FePt3 (#12) was studied in r²SCAN, where its average Bader volume of Fe equals 10.0 Å3 and its average Bader volume of Pt equals 16.3 Å3. Within r²SCAN, Co4Ga3Sn (#166) is found to have an electronic density of states at the Fermi level N(EF) of 0.28 per eV per atom. C21H18Si (#2) was studied in r²SCAN+rVV10 shifted to the HSE06 gap, where its static refractive index n(0) equals 1.79, its high-frequency dielectric constant equals 3.22, its refractive index at a wavelength of 589 nm equals 1.84, its birefringence in the long-wavelength limit equals 0.205, its birefringence at a wavelength of 589 nm equals 0.226 and its Abbe number (νd) equals 24. Within r²SCAN, Fe5Co6Rh (#65) is found to have a m(Rh) of 0.89 μB.